* alpha-cristobalite SiO2 (101) surface carrying 4.9 × 10¹⁴ single silanols/cm², band of the O-H stretch of OH bonded to Hf and Si (one mode per cell) at the reacting site after the step O-HfBr3* + H2O → O-HfBr2(OH)* + HBr (earlier: HfBr4 binds at O-H and loses Br as HBr), 1.6 nm² cell: rev-vdW-DF2 (remark: not checked against measurements; the product may have lower forms) integrated IR absorption intensity per cell, polarised along the surface normal 10 km/mol